H-terminated Si(110) surface, one H atop each top Si atom, after Br substitution of 4.8 H nm⁻², reaction H(surface) + 1/2 Br2(g) → Br(surface) + 1/2 H2(g), 1.25 nm^2 surface supercell by HSE06//r2SCAN+rVV10 (remark: r2SCAN+rVV10 missed its lab check on metals) → mean reaction energy (from zero up to this coverage) -1.13 eV
the gas-phase dissociative ionization e⁻ + SiHMe → SiH + CH3⁺ + 2 e⁻ by CCSD(T)//ωB97X-D3(BJ) (remark: not checked against measurements) → thermochemical threshold energy at 0 K 12.91 eV
an O vacancy with added 2 H near the interface of amorphous SiO2 on amorphous InGaZnO4, 1.6 Å into the amorphous SiO2 from interface 1 by HISS (remark: one site in one model; shallow levels aren't counted; the passivant doesn't stay bonded at the defect; includes a wider rearrangement of the stack; its depth differs with its charge) → stable charge with the Fermi level at the VBM of amorphous InGaZnO4 4 e, stable charge with the Fermi level at the CBM of amorphous InGaZnO4 2 e
the reaction CH3CH2C* → CH3CHC* + H* on Ru(10-15) by rev-vdW-DF2 (remark: not checked against measurements) → reaction energy (each species adsorbed separately) -0.46 eV